DFT results

crystal & symmetry & system & method & remark & result \\
\hline
bare InP(110) surface & - & band of the rock of CH3 bonded to Si (the highest in wavenumber of 4 such; one mode per cell) at the reacting site after the step SiMe3(NMe2) → SiMe3* + NMe2*, A$_{cell}$ = 1.5 nm² & r2SCAN+rVV10 & the product may have lower forms & harmonic vibrational frequency 884 cm^-1; harmonic frequency with H replaced by D 734 cm^-1 \\
wurtzite AlN & P63mc & B on Al's site next to Si on Al's site, charge -1, C1 symmetry, local vibrational mode: the 3rd highest of 4, mostly of atoms other than the defect's Si and B, in a phonon gap & RPBE at r2SCAN's lattice & its lab check passed, but had no case like this & harmonic frequency 593 cm^-1 \\